First-principles data

CaHgF4(010) (space group Cmmm, no. 65) (t_film = 11.1 Å) was studied in PBE+D3, where its E_surf equals 0.60 J m⁻². Within r2SCAN+rVV10, NiCu(001) (space group C2/m, no. 12) (t_film = 16.8 Å) (remark: doubtful: it includes the strain energy of another functional's geometry) is found to have an E_surf of 2.41 J m⁻². Within LAK, Co2GeSi(001) (space group P2_1, no. 4) (t_film = 9.0 Å) (remark: doubtful: it includes the strain energy of another functional's geometry) is found to have an E_surf of 1.74 J m⁻². TiNiSi4(11-20) (space group R-3m, no. 166) (t_film = 5.5 Å) was studied in DFT (PBEsol), where its E_surf equals 1.70 J m⁻². ScGaAl2N4(010) (space group Cm, no. 8) (t_film = 4.9 Å) was studied in MACE-MPA-0 (machine-learned potential), where its E_surf equals 1.64 J m⁻². Within DFT (PBEsol), fergusonite lanthanum niobate(010) (space group C2/c, no. 15) (t_film = 11.4 Å) is found to have an E_surf of 1.00 J m⁻². InB3P2Sb2(11-20) (space group R3m, no. 160) (t_film = 3.7 Å) was studied in PBE+D3(BJ) (remark: doubtful: it includes the strain energy of another functional's geometry), where its E_surf equals 0.77 J m⁻². Within DFT (PBE), the (11-20) surface of LuCuS2 (space group P3m1) (7.6 Å film) (remark: doubtful: it includes the strain energy of another functional's geometry) is found to have an E_surf of 0.73 J m⁻². The (001) surface of hafnium ditelluride (HfTe2) (space group Fd-3m, no. 227) (t_film = 5.6 Å) was studied in CHGNet 0.3.0 (machine-learned potential), where its E_surf equals 0.12 J m⁻². PbCdTe2(11-20) (space group R-3m, no. 166) (t_film = 4.5 Å) was studied in DFT (PBEsol), where its E_surf equals 0.21 J m⁻². GaAlS3(100) (space group C2/m, no. 12) (t_film = 22.7 Å) was studied in PET-MAD-S 1.6 (machine-learned potential), where its E_surf equals 0.23 J m⁻². In the lab, the (110) surface of ZnSe (F-43m) shows a surface energy of 0.6 J/m² ((110) face, fracture energy, fracture experiments). sphalerite zinc(II) selenide(110) (t_film = 10.1 Å) was studied in PBEsol+D3(BJ) (remark: doubtful: it includes the strain energy of another functional's geometry), where its E_surf equals 0.71 J m⁻². marcasite-type iron diphosphide(010) (t_film = 16.8 Å) was studied in PET-OMat-S (machine-learned potential), where its E_surf equals 1.68 J m⁻². The (11-20) surface of TiMoC2 (space group R-3m) (4.5 Å film) was studied in DFT (PBEsol), where its E_surf equals 3.33 J m⁻². Within PET-OMAD-S (machine-learned potential), Hf5CN4(110) (space group I4/m, no. 87) (t_film = 15.3 Å) is found to have an E_surf of 2.16 J m⁻². As measured, Au (Fm-3m) has a mean surface energy of 1.4 J/m² (solid-vapor). Within r2SCAN meta-GGA, face-centered cubic gold(001) (t_film = 12.4 Å) is found to have an E_surf of 1.03 J m⁻². Within DFT-LDA, SnGe2N4(010) (space group P2_1/m, no. 11) (t_film = 6.4 Å) is found to have an E_surf of 2.03 J m⁻². Sn3Ge2(100) (space group P4/mbm, no. 127) (t_film = 8.0 Å) was studied in DFT (PBE), where its E_surf equals 0.35 J m⁻². The (010) surface of PZT 50/50 (Pb2ZrTiO6) (space group Amm2, no. 38) (t_film = 12.0 Å) was studied in DFT (PBE), where its E_surf equals 0.62 J m⁻². The (11-20) surface of rhodium trifluoride (RhF3) (space group R-3c, no. 167) (t_film = 12.2 Å) was studied in PET-MAD-S 1.6 (machine-learned potential), where its E_surf equals 1.37 J m⁻². The (11-20) surface of thallium bismuth telluride (TlBiTe2) (space group R-3m, no. 166) (t_film = 6.7 Å) was studied in DFT (PBEsol), where its E_surf equals 0.49 J m⁻². Within PET-OMat-S (machine-learned potential), tellurium-I(0001) (t_film = 11.9 Å) is found to have an E_surf of 0.32 J m⁻². The (10-10) surface of 1T-NiTe2 (space group P-3m1) (9.9 Å film) was studied in DFT (PBEsol), where its E_surf equals 0.60 J m⁻². Within PBE+D3(BJ), the (11-20) surface of AgAl (space group P-6m2) (7.4 Å film) (remark: doubtful: it includes the strain energy of another functional's geometry) is found to have an E_surf of 1.28 J m⁻².